Calculated properties

r2SCAN+rVV10 run on Rb3NbSeSTe2 (Cm) finished: E_f = -1.19 eV atom⁻¹
r2SCAN+SOC run on ordered Ta0.5Nb0.5Pt2 (Cmmm) (remark: doubtful: it includes the strain energy of another functional's geometry) finished: energy of mixing ΔE_mix (reference states: TaPt2 and NbPt2, both in space group I4/mmm) = 0.193 meV/atom